Simulation summary

splitting of CHOH* into co-products CH* and OH* on the (321) face of molybdenum by harmonic transition-state theory on rev-vdW-DF2 (remark: this method missed its lab check on barriers) → log10 k_fwd (s⁻¹) at 200 °C 11.1, log10 k_fwd (s⁻¹) at 300 °C 11.5, log10 k_fwd (s⁻¹) at 400 °C 11.8, 300 °C reverse rate constant per site at unit coverages, log10(k/s⁻¹) -9.8
breakup of adsorbed Al(N(CH₃)₂)F into surface-bound AlF and N(CH₃)₂ fragments on the Al/Ni-terminated (110) face of NiAl by harmonic transition-state theory on optB88-vdW//rev-vdW-DF2 (remark: the same calculation in rev-vdW-DF2 missed its lab check on barriers) → log10 k_fwd (s⁻¹) at 200 °C 1.1, log10 k_fwd (s⁻¹) at 300 °C 3.1, log10 k_fwd (s⁻¹) at 400 °C 4.5, 300 °C reverse rate constant per site at unit coverages, log10(k/s⁻¹) 10.4
the reaction CH3CH* + O* → CH3C* + OH* on Ir(211) by harmonic transition-state theory on RPBE//rev-vdW-DF2 → log10 of the forward rate constant in s⁻¹ at 200 °C, per site at unit coverages -8.6, log10 of the forward rate constant in s⁻¹ at 300 °C, per site at unit coverages -4.9, log10 of the forward rate constant in s⁻¹ at 400 °C, per site at unit coverages -2.3, 300 °C reverse rate constant per site at unit coverages, log10(k/s⁻¹) -6.1
reaction Ti(N(CH3)2)2Cl2* → Ti(N(CH3)2)Cl2* + N(CH3)2* on Al-terminated Al3Ti(110) by harmonic transition-state theory on optB88-vdW//rev-vdW-DF2 (remark: the same calculation in rev-vdW-DF2 missed its lab check on barriers) → log10 k_fwd (s⁻¹) at 200 °C 6.9, log10 k_fwd (s⁻¹) at 300 °C 8.1, log10 k_fwd (s⁻¹) at 400 °C 8.9, 300 °C reverse rate constant per site at unit coverages, log10(k/s⁻¹) 5.1, log10 of the reactive sticking coefficient at 300 °C 0.0
the reaction SiHCl3* → SiHCl2* + Cl* on Co(0001) by harmonic transition-state theory on optB88-vdW//rev-vdW-DF2 (remark: the same calculation in rev-vdW-DF2 missed its lab check on barriers; it probably has a faster way to split; the saddle is mainly another motion than the bond's breaking; a reactant or product has no intact minimum; further bonds break past the saddle) → log10 k_fwd (s⁻¹) at 200 °C 7.5, log10 k_fwd (s⁻¹) at 300 °C 8.4, log10 k_fwd (s⁻¹) at 400 °C 9.0, log10 of the reactive sticking coefficient at 300 °C -3.2
reaction Ru(cymene)* → Ru(cyclo[C(CH(CH3)2)CHCHC(CH2)CHCH])* + H* on Ru(0001), cymene: p-cymene by harmonic transition-state theory on r2SCAN+rVV10//rev-vdW-DF2 (remark: the same calculation in rev-vdW-DF2 missed its lab check on barriers) → log10 k_fwd (s⁻¹) at 200 °C 5.0, log10 k_fwd (s⁻¹) at 300 °C 6.4, log10 k_fwd (s⁻¹) at 400 °C 7.3, 300 °C reverse rate constant per site at unit coverages, log10(k/s⁻¹) -0.2
splitting of chemisorbed WBr₄ into adsorbed WBr₃ and a bromine adatom on Si-terminated WSi₂(112) with the tetragonal structure by harmonic transition-state theory on rev-vdW-DF2 (remark: this method missed its lab check on barriers; the surface itself rearranges; the saddle has no imaginary mode on a rigid slab; the saddle is mainly another motion than the bond's breaking; further bonds break past the saddle) → log10 k_fwd (s⁻¹) at 200 °C 12.0, log10 k_fwd (s⁻¹) at 300 °C 12.0, log10 k_fwd (s⁻¹) at 400 °C 12.1
the reaction chain-C6* → 2 CCC* on Si-terminated C54-TiSi2(111), chain-C6: a chain of bare carbon atoms by harmonic transition-state theory on RPBE//rev-vdW-DF2 (remark: the surface itself rearranges; a much lower path may exist) → log10 k_fwd (s⁻¹) at 200 °C -4.8, log10 k_fwd (s⁻¹) at 300 °C -1.5, log10 k_fwd (s⁻¹) at 400 °C 0.8, 300 °C reverse rate constant per site at unit coverages, log10(k/s⁻¹) 0.6
cleavage of hydrogen from surface-bound RuH(PF₃)₃, with Ru(PF₃)₃ and H both staying adsorbed, on RuAl(100) terminated by aluminum by harmonic transition-state theory on rev-vdW-DF2 (remark: this method missed its lab check on barriers) → log10 k_fwd (s⁻¹) at 200 °C 7.4, log10 k_fwd (s⁻¹) at 300 °C 8.5, log10 k_fwd (s⁻¹) at 400 °C 9.2, 300 °C reverse rate constant per site at unit coverages, log10(k/s⁻¹) 3.5
splitting of surface-bound SiF into adsorbed fluorine and silicon atoms on Rh(211) by harmonic transition-state theory on optB88-vdW//rev-vdW-DF2 (remark: the same calculation in rev-vdW-DF2 missed its lab check on barriers) → log10 k_fwd (s⁻¹) at 200 °C -5.2, log10 k_fwd (s⁻¹) at 300 °C -2.0, log10 k_fwd (s⁻¹) at 400 °C 0.3, 300 °C reverse rate constant per site at unit coverages, log10(k/s⁻¹) 6.6
cleavage of fluorine from surface-bound SiFI, with SiI and F both staying adsorbed, on Mo₃Si(110) terminated by silicon by harmonic transition-state theory on r2SCAN+rVV10//rev-vdW-DF2 (remark: the same calculation in rev-vdW-DF2 missed its lab check on barriers; a lower path, on which other bonds change too, may exist; the barrier may be too low, as DFT didn't follow the whole path) → log10 k_fwd (s⁻¹) at 200 °C 1.1, log10 k_fwd (s⁻¹) at 300 °C 3.1, log10 k_fwd (s⁻¹) at 400 °C 4.5, 300 °C reverse rate constant per site at unit coverages, log10(k/s⁻¹) 5.0
CH₃NH_ad → CH₃N_ad + H_ad on RhSi(011) (MnP-type, Si-terminated, axes b < a < c) by harmonic transition-state theory on r2SCAN+rVV10//rev-vdW-DF2 (remark: the same calculation in rev-vdW-DF2 missed its lab check on barriers) → log10 k_fwd (s⁻¹) at 200 °C -4.9, log10 k_fwd (s⁻¹) at 300 °C -1.9, log10 k_fwd (s⁻¹) at 400 °C 0.2, 300 °C reverse rate constant per site at unit coverages, log10(k/s⁻¹) 8.3
Ta(NH)Cl₄* → TaCl₄* + NH* on the N-terminated ε-TaN(10-11) surface by harmonic transition-state theory on RPBE//rev-vdW-DF2 (remark: a bond is so stretched that an adsorbate may be little more than its pieces; the barrier may be far too high, as the path may not begin at the reactant's lowest pose) → log10 k_fwd (s⁻¹) at 200 °C -0.3, log10 k_fwd (s⁻¹) at 300 °C 1.9, log10 k_fwd (s⁻¹) at 400 °C 3.5
the reaction Ta(CH2)* → Ta* + CH2* on Si-terminated TaSi2(10-12) by harmonic transition-state theory on rev-vdW-DF2 (remark: this method missed its lab check on barriers; the barrier may be too low, as DFT didn't follow the whole path) → log10 k_fwd (s⁻¹) at 200 °C 2.0, log10 k_fwd (s⁻¹) at 300 °C 3.9, log10 k_fwd (s⁻¹) at 400 °C 5.3
reaction Al(C2H5)2(acac)* → Al(C2H5)(acac)* + C2H5* on Al/Ir-terminated IrAl(110), acac: acetylacetonate by harmonic transition-state theory on rev-vdW-DF2 (remark: this method missed its lab check on barriers; a bond is so stretched that an adsorbate may be little more than its pieces) → log10 k_fwd (s⁻¹) at 200 °C 10.4, log10 k_fwd (s⁻¹) at 300 °C 10.9, log10 k_fwd (s⁻¹) at 400 °C 11.3
reaction Ti(NH2)CpCl3* → TiCpCl3* + NH2* on N/Ti-terminated TiN(100) by harmonic transition-state theory on RPBE//rev-vdW-DF2 → log10 k_fwd (s⁻¹) at 200 °C -0.3, log10 k_fwd (s⁻¹) at 300 °C 2.1, log10 k_fwd (s⁻¹) at 400 °C 3.8, 300 °C reverse rate constant per site at unit coverages, log10(k/s⁻¹) 5.6
the reaction Ta((CH3)3CN)(N(CH3)2)3* → Ta(N(CH3)2)3* + (CH3)3CN* on Al-terminated Al3Ta(110) by harmonic transition-state theory on rev-vdW-DF2 (remark: this method missed its lab check on barriers) → log10 k_fwd (s⁻¹) at 200 °C -2.9, log10 k_fwd (s⁻¹) at 300 °C -0.2, log10 k_fwd (s⁻¹) at 400 °C 1.7, 300 °C reverse rate constant per site at unit coverages, log10(k/s⁻¹) -3.2, log10 of the reactive sticking coefficient at 300 °C -1.5
splitting of Al(CH₃)₂* into co-products Al(CH₃)* and CH₃* on the (111) face of copper by harmonic transition-state theory on optB88-vdW//rev-vdW-DF2 (remark: the same calculation in rev-vdW-DF2 missed its lab check on barriers) → log10 k_fwd (s⁻¹) at 200 °C 5.2, log10 k_fwd (s⁻¹) at 300 °C 6.3, log10 k_fwd (s⁻¹) at 400 °C 7.1, 300 °C reverse rate constant per site at unit coverages, log10(k/s⁻¹) 10.5
elementary step SiI₄* → SiI₃* + I* on the Ni-terminated (100) surface of δ-Ni₂Si (axes b < a < c) by harmonic transition-state theory on r2SCAN+rVV10//rev-vdW-DF2 (remark: the same calculation in rev-vdW-DF2 missed its lab check on barriers; the saddle has no imaginary mode on a rigid slab; the barrier may be too low, as DFT didn't follow the whole path; it probably has a faster way to split; the saddle is mainly another motion than the bond's breaking) → log10 k_fwd (s⁻¹) at 200 °C 11.9, log10 k_fwd (s⁻¹) at 300 °C 12.0, log10 k_fwd (s⁻¹) at 400 °C 12.0, 300 °C reverse rate constant per site at unit coverages, log10(k/s⁻¹) -8.5, log10 of the reactive sticking coefficient at 300 °C 0.0
RuH₂(PF₃)₃* → RuH(PF₃)₃* + H* step on ruthenium/silicon-terminated CsCl-type RuSi(110) by harmonic transition-state theory on RPBE//rev-vdW-DF2 → log10 k_fwd (s⁻¹) at 200 °C 8.3, log10 k_fwd (s⁻¹) at 300 °C 9.2, log10 k_fwd (s⁻¹) at 400 °C 9.8, 300 °C reverse rate constant per site at unit coverages, log10(k/s⁻¹) 8.1
the reaction CH3C(CH2)N* → CH3C(CH)N* + H* on W(110) by harmonic transition-state theory on optB88-vdW//rev-vdW-DF2 (remark: the same calculation in rev-vdW-DF2 missed its lab check on barriers) → log10 k_fwd (s⁻¹) at 200 °C 10.0, log10 k_fwd (s⁻¹) at 300 °C 10.6, log10 k_fwd (s⁻¹) at 400 °C 11.0, 300 °C reverse rate constant per site at unit coverages, log10(k/s⁻¹) 4.9
conversion of MoF₅* and H* into MoF₄* and HF* over the silicon-terminated (10-11) facet of hexagonal MoSi₂ by harmonic transition-state theory on r2SCAN+rVV10//rev-vdW-DF2 (remark: the same calculation in rev-vdW-DF2 missed its lab check on barriers; the surface itself rearranges) → log10 of the forward rate constant in s⁻¹ at 200 °C, per site at unit coverages -8.6, log10 of the forward rate constant in s⁻¹ at 300 °C, per site at unit coverages -4.7, log10 of the forward rate constant in s⁻¹ at 400 °C, per site at unit coverages -1.9, 300 °C reverse rate constant per site at unit coverages, log10(k/s⁻¹) 5.1
SiHCl₂(ads) → SiCl₂(ads) + H(ads) on NiSi(111) with mixed Ni/Si termination by harmonic transition-state theory on rev-vdW-DF2 (remark: this method missed its lab check on barriers) → log10 k_fwd (s⁻¹) at 200 °C 9.9, log10 k_fwd (s⁻¹) at 300 °C 10.4, log10 k_fwd (s⁻¹) at 400 °C 10.7, 300 °C reverse rate constant per site at unit coverages, log10(k/s⁻¹) 5.6
the reaction CH3N(CH3)CH2CHN(CH2)CH3* → CH3N(CH3)CH2CN(CH2)CH3* + H* on Si-terminated NiSi2(111) by harmonic transition-state theory on r2SCAN+rVV10//rev-vdW-DF2 (remark: the same calculation in rev-vdW-DF2 missed its lab check on barriers) → log10 k_fwd (s⁻¹) at 200 °C 3.5, log10 k_fwd (s⁻¹) at 300 °C 5.0, log10 k_fwd (s⁻¹) at 400 °C 6.1, 300 °C reverse rate constant per site at unit coverages, log10(k/s⁻¹) 1.6